First-principles data

[r2SCAN, harmonic] silver gallium aluminum oxide (Ag₂GaAlO₄) [P3̄m1]: r2SCAN-calculated lowest optical vibrational frequency at Γ (minus sign for imaginary modes) = 38 cm^-1, max. phonon frequency at q = 0 (r2SCAN, without NAC) = 744 cm^-1, r2SCAN frequency of the softest cell-doubling mode (imaginary shown as negative) = 20 cm^-1, r2SCAN most negative phonon frequency (0 if no imaginary modes) = 0 cm^-1, ω_max (r2SCAN) = 792 cm^-1, average phonon frequency (r2SCAN) = 356 cm^-1
[r2SCAN+rVV10, harmonic] lithium hafnium selenide (LiHfSe₂) [P3̄m1]: r2SCAN-calculated lowest optical vibrational frequency at Γ (minus sign for imaginary modes) = 153 cm^-1, max. phonon frequency at q = 0 (r2SCAN, without NAC) = 325 cm^-1, r2SCAN frequency of the softest cell-doubling mode (imaginary shown as negative) = 39 cm^-1, r2SCAN most negative phonon frequency (0 if no imaginary modes) = -37 cm^-1, ω_max (r2SCAN) = 325 cm^-1
[r2SCAN, harmonic] sodium indium aluminum sulfide (Na₂InAlS₄) [I4̄]: r2SCAN-calculated lowest optical vibrational frequency at Γ (minus sign for imaginary modes) = 93 cm^-1, max. phonon frequency at q = 0 (r2SCAN, without NAC) = 444 cm^-1, r2SCAN frequency of the softest cell-doubling mode (imaginary shown as negative) = 28 cm^-1, r2SCAN most negative phonon frequency (0 if no imaginary modes) = 0 cm^-1, ω_max (r2SCAN) = 485 cm^-1, average phonon frequency (r2SCAN) = 211 cm^-1
[r2SCAN+rVV10, harmonic] Bi₂GeO₅ [Cmc2₁]: r2SCAN-calculated lowest optical vibrational frequency at Γ (minus sign for imaginary modes) = 59 cm^-1, max. phonon frequency at q = 0 (r2SCAN, without NAC) = 850 cm^-1, r2SCAN frequency of the softest cell-doubling mode (imaginary shown as negative) = 29 cm^-1, r2SCAN most negative phonon frequency (0 if no imaginary modes) = 0 cm^-1, ω_max (r2SCAN) = 859 cm^-1, average phonon frequency (r2SCAN) = 317 cm^-1
[r2SCAN, harmonic] Sc₆C₂O₃ [C2/m]: r2SCAN-calculated lowest optical vibrational frequency at Γ (minus sign for imaginary modes) = 205 cm^-1, max. phonon frequency at q = 0 (r2SCAN, without NAC) = 605 cm^-1, r2SCAN frequency of the softest cell-doubling mode (imaginary shown as negative) = 120 cm^-1, r2SCAN most negative phonon frequency (0 if no imaginary modes) = 0 cm^-1, ω_max (r2SCAN) = 621 cm^-1, average phonon frequency (r2SCAN) = 340 cm^-1
[r2SCAN, harmonic] magnesium hafnium nitride (MgHf₃N₄) [R3̄m], element: Mg: r2SCAN-calculated lowest optical vibrational frequency at Γ (minus sign for imaginary modes) = 80 cm^-1, max. phonon frequency at q = 0 (r2SCAN, without NAC) = 643 cm^-1, r2SCAN frequency of the softest cell-doubling mode (imaginary shown as negative) = 44 cm^-1, r2SCAN most negative phonon frequency (0 if no imaginary modes) = 0 cm^-1, ω_max (r2SCAN) = 643 cm^-1, average phonon frequency (r2SCAN) = 336 cm^-1
[harmonic phonons (r2SCAN, with PBEsol+U's Born charges)] yttrium ruthenium oxide (Y₃RuO₇) [C222₁]: r2SCAN-calculated lowest optical vibrational frequency at Γ (minus sign for imaginary modes) = 71 cm^-1, max. phonon frequency at q = 0 (r2SCAN, without NAC) = 778 cm^-1, r2SCAN frequency of the softest cell-doubling mode (imaginary shown as negative) = 31 cm^-1, r2SCAN most negative phonon frequency (0 if no imaginary modes) = 0 cm^-1, ω_max (r2SCAN) = 778 cm^-1, average phonon frequency (r2SCAN) = 338 cm^-1
[r2SCAN, harmonic] MgSn2O5 [Cmcm]: r2SCAN-calculated lowest optical vibrational frequency at Γ (minus sign for imaginary modes) = 88 cm^-1, max. phonon frequency at q = 0 (r2SCAN, without NAC) = 754 cm^-1, r2SCAN frequency of the softest cell-doubling mode (imaginary shown as negative) = 57 cm^-1, r2SCAN most negative phonon frequency (0 if no imaginary modes) = 0 cm^-1, ω_max (r2SCAN) = 767 cm^-1, average phonon frequency (r2SCAN) = 376 cm^-1
[r2SCAN+rVV10, harmonic] digallium pentatelluride [I4/m]: r2SCAN-calculated lowest optical vibrational frequency at Γ (minus sign for imaginary modes) = 67 cm^-1, max. phonon frequency at q = 0 (r2SCAN, without NAC) = 235 cm^-1, r2SCAN frequency of the softest cell-doubling mode (imaginary shown as negative) = 35 cm^-1, r2SCAN most negative phonon frequency (0 if no imaginary modes) = 0 cm^-1, ω_max (r2SCAN) = 242 cm^-1, average phonon frequency (r2SCAN) = 116 cm^-1
[r2SCAN+rVV10, harmonic] calcium cadmium telluride (CaCd₄Te₅) [I4̄m2]: r2SCAN-calculated lowest optical vibrational frequency at Γ (minus sign for imaginary modes) = 18 cm^-1, max. phonon frequency at q = 0 (r2SCAN, without NAC) = 230 cm^-1, r2SCAN frequency of the softest cell-doubling mode (imaginary shown as negative) = 4 cm^-1, ω_max (r2SCAN) = 243 cm^-1
[r2SCAN, harmonic] molybdenum silicide (Mo₂Si) [I4/mcm]: r2SCAN-calculated lowest optical vibrational frequency at Γ (minus sign for imaginary modes) = 146 cm^-1, max. phonon frequency at q = 0 (r2SCAN, without NAC) = 475 cm^-1, r2SCAN frequency of the softest cell-doubling mode (imaginary shown as negative) = 118 cm^-1, r2SCAN most negative phonon frequency (0 if no imaginary modes) = 0 cm^-1, ω_max (r2SCAN) = 493 cm^-1, average phonon frequency (r2SCAN) = 247 cm^-1
[r2SCAN, harmonic] Hf₃GeO₈ [I4̄2m]: r2SCAN-calculated lowest optical vibrational frequency at Γ (minus sign for imaginary modes) = 89 cm^-1, max. phonon frequency at q = 0 (r2SCAN, without NAC) = 772 cm^-1, r2SCAN frequency of the softest cell-doubling mode (imaginary shown as negative) = 27 cm^-1, r2SCAN most negative phonon frequency (0 if no imaginary modes) = 0 cm^-1, ω_max (r2SCAN) = 805 cm^-1, average phonon frequency (r2SCAN) = 387 cm^-1
[r2SCAN, harmonic] Rb2HfSi3O9 [P63/m]: r2SCAN-calculated lowest optical vibrational frequency at Γ (minus sign for imaginary modes) = 65 cm^-1, max. phonon frequency at q = 0 (r2SCAN, without NAC) = 1167 cm^-1, r2SCAN frequency of the softest cell-doubling mode (imaginary shown as negative) = 32 cm^-1, r2SCAN most negative phonon frequency (0 if no imaginary modes) = 0 cm^-1, ω_max (r2SCAN) = 1167 cm^-1, average phonon frequency (r2SCAN) = 437 cm^-1
[r2SCAN, harmonic] DyInO3 [Pnma]: r2SCAN-calculated lowest optical vibrational frequency at Γ (minus sign for imaginary modes) = 38 cm^-1, max. phonon frequency at q = 0 (r2SCAN, without NAC) = 634 cm^-1, r2SCAN frequency of the softest cell-doubling mode (imaginary shown as negative) = -24 cm^-1, r2SCAN most negative phonon frequency (0 if no imaginary modes) = -24 cm^-1, ω_max (r2SCAN) = 657 cm^-1
[harmonic phonons (r2SCAN, with PBEsol's Born charges)] LiGdTe2 [P3m1]: r2SCAN-calculated lowest optical vibrational frequency at Γ (minus sign for imaginary modes) = 77 cm^-1, max. phonon frequency at q = 0 (r2SCAN, without NAC) = 317 cm^-1, r2SCAN frequency of the softest cell-doubling mode (imaginary shown as negative) = 11 cm^-1, r2SCAN most negative phonon frequency (0 if no imaginary modes) = 0 cm^-1, ω_max (r2SCAN) = 362 cm^-1, average phonon frequency (r2SCAN) = 133 cm^-1
[r2SCAN+rVV10, harmonic] barium zinc fluoride [Cmc2₁]: r2SCAN-calculated lowest optical vibrational frequency at Γ (minus sign for imaginary modes) = 58 cm^-1, max. phonon frequency at q = 0 (r2SCAN, without NAC) = 499 cm^-1, r2SCAN frequency of the softest cell-doubling mode (imaginary shown as negative) = 29 cm^-1, r2SCAN most negative phonon frequency (0 if no imaginary modes) = 0 cm^-1, ω_max (r2SCAN) = 514 cm^-1, average phonon frequency (r2SCAN) = 221 cm^-1
[r2SCAN, harmonic] magnesium nickel germanide (MgNiGe) [Pnma]: r2SCAN-calculated lowest optical vibrational frequency at Γ (minus sign for imaginary modes) = 86 cm^-1, max. phonon frequency at q = 0 (r2SCAN, without NAC) = 285 cm^-1, r2SCAN frequency of the softest cell-doubling mode (imaginary shown as negative) = 56 cm^-1, r2SCAN most negative phonon frequency (0 if no imaginary modes) = 0 cm^-1, ω_max (r2SCAN) = 305 cm^-1, average phonon frequency (r2SCAN) = 187 cm^-1
[r2SCAN+rVV10, harmonic] HfP₂S₆ [Fdd2]: r2SCAN-calculated lowest optical vibrational frequency at Γ (minus sign for imaginary modes) = 29 cm^-1, max. phonon frequency at q = 0 (r2SCAN, without NAC) = 620 cm^-1, r2SCAN frequency of the softest cell-doubling mode (imaginary shown as negative) = 6 cm^-1, r2SCAN most negative phonon frequency (0 if no imaginary modes) = 0 cm^-1, ω_max (r2SCAN) = 620 cm^-1, average phonon frequency (r2SCAN) = 271 cm^-1
[r2SCAN+rVV10, harmonic] Rb₃SbSe₄ [Pnma]: r2SCAN-calculated lowest optical vibrational frequency at Γ (minus sign for imaginary modes) = 29 cm^-1, max. phonon frequency at q = 0 (r2SCAN, without NAC) = 266 cm^-1, r2SCAN frequency of the softest cell-doubling mode (imaginary shown as negative) = 19 cm^-1, r2SCAN most negative phonon frequency (0 if no imaginary modes) = 0 cm^-1, ω_max (r2SCAN) = 271 cm^-1, average phonon frequency (r2SCAN) = 102 cm^-1
[r2SCAN+rVV10, harmonic] Hg2BeTe3 [Cmc21]: r2SCAN-calculated lowest optical vibrational frequency at Γ (minus sign for imaginary modes) = 21 cm^-1, max. phonon frequency at q = 0 (r2SCAN, without NAC) = 444 cm^-1, r2SCAN frequency of the softest cell-doubling mode (imaginary shown as negative) = 18 cm^-1, r2SCAN most negative phonon frequency (0 if no imaginary modes) = 0 cm^-1, ω_max (r2SCAN) = 454 cm^-1, average phonon frequency (r2SCAN) = 146 cm^-1
[r2SCAN, harmonic] ScB₃O₆ [C2]: r2SCAN-calculated lowest optical vibrational frequency at Γ (minus sign for imaginary modes) = 154 cm^-1, max. phonon frequency at q = 0 (r2SCAN, without NAC) = 1525 cm^-1, r2SCAN frequency of the softest cell-doubling mode (imaginary shown as negative) = -32 cm^-1, r2SCAN most negative phonon frequency (0 if no imaginary modes) = -32 cm^-1, ω_max (r2SCAN) = 1580 cm^-1
[r2SCAN, harmonic] wurtz-stannite Ag₂CdGeS₄: r2SCAN-calculated lowest optical vibrational frequency at Γ (minus sign for imaginary modes) = 29 cm^-1, max. phonon frequency at q = 0 (r2SCAN, without NAC) = 385 cm^-1, r2SCAN frequency of the softest cell-doubling mode (imaginary shown as negative) = 26 cm^-1, r2SCAN most negative phonon frequency (0 if no imaginary modes) = 0 cm^-1, ω_max (r2SCAN) = 403 cm^-1, average phonon frequency (r2SCAN) = 180 cm^-1
[r2SCAN, harmonic] barium copper scandium sulfide (BaCuScS₃) [Cmcm], element: Ba: r2SCAN-calculated lowest optical vibrational frequency at Γ (minus sign for imaginary modes) = 65 cm^-1, max. phonon frequency at q = 0 (r2SCAN, without NAC) = 316 cm^-1, r2SCAN frequency of the softest cell-doubling mode (imaginary shown as negative) = 41 cm^-1, r2SCAN most negative phonon frequency (0 if no imaginary modes) = 0 cm^-1, ω_max (r2SCAN) = 348 cm^-1, average phonon frequency (r2SCAN) = 186 cm^-1
[r2SCAN+rVV10, harmonic] Al2GeS [I-42d], element: Al: r2SCAN-calculated lowest optical vibrational frequency at Γ (minus sign for imaginary modes) = 102 cm^-1, max. phonon frequency at q = 0 (r2SCAN, without NAC) = 402 cm^-1, r2SCAN frequency of the softest cell-doubling mode (imaginary shown as negative) = 75 cm^-1, r2SCAN most negative phonon frequency (0 if no imaginary modes) = 0 cm^-1, ω_max (r2SCAN) = 430 cm^-1, average phonon frequency (r2SCAN) = 247 cm^-1